Computed values

formula	system	functional	remark	d33,f along the film normal [pm/V]
wurtzite ZnO with Ca on 8.33% of the cation sites	(0001) film at 0% biaxial strain, one quasi-random Zn44Ca4O48 cell, single domain	r2SCAN+rVV10	this method missed its lab check	8.12